Computed values

Calculations on In<sub>Hg</sub> in mercury(II) selenide (HgSe) (P4<sub>2</sub>/mnm) (sublattice concentration 1/16) with DFT (r2SCAN) (remark: doubtful) yield a substitution energy of -0.5 eV.

Calculations on BaP<sub>3</sub> (C2/m) with DFT (r2SCAN) yield a formation energy of -0.8 eV/atom.

With rVV10, we obtain for a sheet of ZrGeSeTe3 (Cmc21) (2 layers) an electron effective mass of 0.44 m_e.

Calculations on the Ag2MgSiTe4 (100) surface (I-42m) (15.7 Å slab) with DFT (r2SCAN) yield an ionization potential of 5.7 eV.